When the band of the symmetric Si-H stretch of SiH2 bonded to Cl and Si (one mode per cell) at the reacting site after the step SiH2Cl2(g) → SiH2Cl* + Cl* (at an adatom and the nearest rest atom (bare Si and bare Si)) on clean Si(111)-2×2 with adatoms (1.5 nm² cell) is calculated with DFT-PBEsol (remark: the product may have lower forms), the vibrational frequency in the harmonic approximation is 2130 cm^-1.
When the band of the antisymmetric Si-O stretch of O bonded to two Si (one mode per cell) at the reacting site after the step O-H* + Si2Cl6 → O-Si(SiCl3)Cl2* + HCl (SiCl3 = trichlorosilyl) on SiO₂ (amorphous, surface OH: 4.1 nm⁻²) (A_cell = 1.5 nm²) is calculated with rev-vdW-DF2 (remark: such values missed their lab check in r2SCAN+rVV10; one small patch, and a learned potential made the glass; the product may have lower forms), the vibrational frequency in the harmonic approximation is 1103 cm^-1.